DFT results

Formula; Symmetry; Functional; Remark; Net moment [μB/atom]
CoNiAgAl; Pmm2, orthorhombic; PBEsol; -; 0.27
WCoIr; Imm2; r2SCAN; -; 0.45
MnCo2AgN; P4/mmm, tetragonal; PBEsol; -; 1.05
Ba2FeO3; Immm, orthorhombic; r2SCAN-L; -; 0.50
Cu3Au-type Pt3Ni; -; optB88-vdW; doubtful; 0.31
BaGd2O3; P-3m1, trigonal; PBEsol; not the ground state; 2.28
V4Se4BrCl3; Cm, monoclinic; r2SCAN+D3(BJ); -; 0.67
CaEuSn4; P2/m, monoclinic; r2SCAN; -; 1.17